First-principles data

We ran r2SCAN on PbInGe4N7 (P31c) and found that its magnetization M is 0.00 μB per atom.

When hexagonal Sr3BO3As (P63/mmc, No. 194) is calculated with r2SCAN, the bulk modulus B0 is 60 GPa.

We ran HSE06 on tetragonal ThCeO4 (I41/amd, No. 141) and found that its computed band gap Eg is 3.53 eV.

We ran G0W0 from r²SCAN (with r²SCAN's spin-orbit coupling added) on Ba4Ta2Se9 (C2/c) and found that its computed minimum direct band gap (G0W0+SOC) is 2.04 eV and its computed difference between the direct and fundamental band gaps (G0W0+SOC) is 0.05 eV.

When triclinic Ba20OTe19 (P-1, No. 2) is calculated with r2SCAN, the volume per atom is 43.8 Å^3/atom.

We ran PBEsol on hexagonal Ga3BeTa2Zr3 (P63/mcm, No. 193) and found that its enthalpy of formation is -0.43 eV per atom.

When the (0001) surface plane of trigonal Al2Ga2Zn3Th6Si7 (P3m1, No. 156) is calculated with r2SCAN (remark: on the second side of (0001), next to Ga and Si), the ΔE‡_diss from H2(g) (r²SCAN) is 1.33 eV, the transition-state energy ETS for dissociative adsorption of H2 (r²SCAN) is 1.33 eV and the E_ads(dissociated H2, adjacent fragments, r2SCAN) is 0.27 eV.

We ran r²SCAN+U on Mn2Ti3SnO12 (Cmmm) and found that its theoretical density is 5.04 g/cc and its energy relative to competing phases is 28 meV per atom.

We ran r2SCAN on Wadsley–Roth WNb12O33 and found that its volume per atom is 13.9 Å^3/atom.

When orthorhombic Pt5Y3Se (Pmmn, No. 59) is calculated with r2SCAN, the magnetization M is 0.00 μB per atom.

We ran r2SCAN on tetragonal AgSr4Te5 (I4/m, No. 87) and found that its theoretical density is 5.11 g/cc, its energy relative to competing phases is 132 meV per atom, its E_coh per atom is 3.66 eV per atom and its total DOS at the Fermi energy is 0.73 per eV per atom.

When SrHgCd2GeS6 (Cc) is calculated with HSE06, the computed Eg^dir is 2.82 eV, the computed band gap in the presence of spin-orbit coupling is 2.81 eV and the energy relative to competing phases is 37 meV per atom.

When the (11-1) surface of AgCu2O4 (P21/c) is calculated with r2SCAN, the surface energy per unit area is 0.86 J/m^2.

When monoclinic WBa2O2N2 (P21/c, No. 14) is calculated with r2SCAN, the theoretical density is 6.49 g/cc, the energy relative to competing phases is -61 meV per atom and the E_coh per atom is 5.90 eV per atom.

We ran r2SCAN on hexagonal YCe2 (P6/mmm, No. 191) and found that its theoretical density is 6.47 g/cc, its E_coh per atom is 3.95 eV per atom and its total DOS at the Fermi energy is 1.504 per eV per atom.

When La4Ge3 (I-43d) is calculated with r²SCAN+rVV10, the theoretical density is 6.29 g/cc, the energy relative to competing phases is -47 meV per atom, the E_coh per atom is 5.14 eV per atom and the total DOS at the Fermi energy is 0.03 per eV per atom.

When rhombohedral InScO3 (R-3, No. 148) is calculated with r2SCAN, the theoretical density is 5.65 g/cc, the energy relative to competing phases is 37 meV per atom and the E_coh per atom is 5.79 eV per atom.

When the (112) surface of Nb4Fe5Ni2Si (C2/m) is calculated with r2SCAN, the electron work function is 4.16 eV.

When orthorhombic ZnBi2O5 (Pbca, No. 61) is calculated with r2SCAN, the shear modulus G is 42 GPa and the modulus of elasticity is 111 GPa.

We ran r2SCAN on orthorhombic Al3Ru2Ni (Cmmm, No. 65) and found that its volume per atom is 12.8 Å^3/atom.

When the (10-12) surface of Sc2TaCO2 (P63/mmc) is calculated with r2SCAN, the electron work function is 3.06 eV.

We ran r2SCAN on the (1 0 0) surface plane of tetragonal Ga5IrTi (P4/mmm, No. 123) and found that its electron work function is 4.56 eV.

When tetragonal Zn8Mg31GeO40 (P4/m, No. 83) is calculated with HSE06, the computed band gap Eg is 2.92 eV.

When trigonal GaSi2O8As (P32, No. 145) is calculated with r²SCAN+rVV10, the magnetization M is 0.00 μB per atom.

We ran r²SCAN+U on HgMn4In2Te4O24 (P-1) and found that its magnetization M is 0.00 μB per atom.

When In2S3 (Pbcn) is calculated with r²SCAN+rVV10, for its lowest face, the surface energy is 0.57 J/m^2 and the E_vac − E_VBM for this surface is 6.38 eV.

When PbBiVO5 (P-1) is calculated with r2SCAN, the shear modulus G is 23 GPa and the modulus of elasticity is 60 GPa.

We ran r2SCAN on the (1 5 0) surface plane of orthorhombic RuYSi2 (Cmcm, No. 63) and found that its electron work function is 4.08 eV.

When Li2Cr2O7 (P21/c) is calculated with r²SCAN+rVV10, the magnetization M is 0.00 μB per atom.

When a neutral Se vacancy in NaSr4SnSe2S2 (P-42m) (Se-rich) is calculated with r2SCAN, the energy of formation is 5.12 eV.

We ran r²SCAN+rVV10 on cubic NaCs2SbBr6 (Fm-3m, No. 225) and found that its volume per atom is 35.5 Å^3/atom.

We ran r²SCAN+rVV10 on triclinic RbH2S3 (P1, No. 1) and found that its magnetization M is 0.00 μB per atom.